First-principles data

r2SCAN+rVV10 on rescaled PBEsol geometries run on tantalum metal (Ta) [Im-3m], step edge parallel to [1-10] between (110) terraces, non-reconstructed (3 3 -2) vicinal slab, 1 ML step height, 4.9 Å terrace width (remark: such dipoles came out smaller than the few measured ones) finished: step dipole moment per repeat unit (positive when it reduces the work function) = 0.626 D
LDA on rescaled PBEsol geometries run on MoSi2, step along [1-11] on the (110) surface, C11b structure, unreconstructed, one layer high, from the vicinal (4 3 -1) surface with terraces 13.7 Å wide, third lowest-energy edge termination in PBEsol at midway chemical potentials, whose least coordinated atom is Mo with 5 neighbours, with 1 fewer Si atom per period than the crystal and its terraces would have (remark: such dipoles came out smaller than the few measured ones) finished: step dipole moment per repeat unit (positive when it reduces the work function) = 0.423 D
GGA-PBEsol run on nickel disilicide (NiSi2), {100}-microfaceted close-packed step (A step) on the (111) surface, fluorite phase, monolayer step from vicinal (335), unreconstructed 12.1 Å terraces topped by an intact Si-Ni-Si triple layer, edge termination ranked second in stability by PBEsol at the middle of the chemical potential range, its most undercoordinated atom Si with 5 neighbors, 1 extra Si per repeat unit beyond bulk and terraces (remark: rough, as it depends on the slab's thickness; such dipoles came out smaller than the few measured ones) finished: step dipole moment per repeat unit (positive when it reduces the work function) = -0.100 D
RPBE on rescaled PBEsol geometries run on nickel monoaluminide (NiAl) [Pm-3m], step edge parallel to [001] between (110) terraces, unreconstructed single-layer step, vicinal (320) surface, terrace width 10.1 Å, second most stable edge termination in PBEsol at mid-range chemical potentials, lowest-coordinated atom Ni (CN 8), deficit of 0.5 Al atoms per period relative to bulk and terraces (remark: such dipoles came out smaller than the few measured ones) finished: step dipole moment per repeat unit (positive when it reduces the work function) = 0.130 D
RPBE on rescaled PBEsol geometries run on Al3Sc, B step (close-packed, with a triangular microfacet) on the (111) surface, L12 structure, unreconstructed, one layer high, from the vicinal (332) surface with terraces 13.3 Å wide, second lowest-energy edge termination in PBEsol at midway chemical potentials, whose least coordinated atom is Sc with 7 neighbours, with 0.33 more Sc atoms per period than the crystal and its terraces would have (remark: such dipoles came out smaller than the few measured ones) finished: step dipole moment per repeat unit (positive when it reduces the work function) = 0.536 D
RPBE on rescaled PBEsol geometries run on iridium (Ir) [Fm-3m], B-steps, running along a close-packed direction with triangular microfacets, on the (111) surface, non-reconstructed (775) vicinal slab, 1 ML step height, 14.9 Å terrace width (remark: such dipoles came out smaller than the few measured ones) finished: step dipole moment per repeat unit (positive when it reduces the work function) = 0.108 D
LDA on rescaled PBEsol geometries run on cobalt disilicide (CoSi2), B-steps, running along a close-packed direction with triangular microfacets, on the (111) surface, fluorite phase, monolayer step from vicinal (110), unreconstructed 4.3 Å terraces topped by an intact Si-Co-Si triple layer, edge termination ranked second in stability by PBEsol at the middle of the chemical potential range, its most undercoordinated atom Si with 3 neighbors, 1 extra Si per repeat unit beyond bulk and terraces (remark: such dipoles came out smaller than the few measured ones) finished: step dipole moment per repeat unit (positive when it reduces the work function) = 0.103 D
r2SCAN+rVV10 on rescaled PBEsol geometries run on ruthenium monoaluminide (RuAl) [Pm-3m], step edge parallel to [1-10] between (110) terraces, single-height step on vicinal (2 2 -1) with 6.0 Å wide terraces, no reconstruction, PBEsol lowest-energy edge at midpoint chemical potentials, minimum coordination number 7 at Al, 0.5 extra Al atoms per repeat unit with respect to the bulk and terraces (remark: such dipoles came out smaller than the few measured ones) finished: step dipole moment per repeat unit (positive when it reduces the work function) = 0.087 D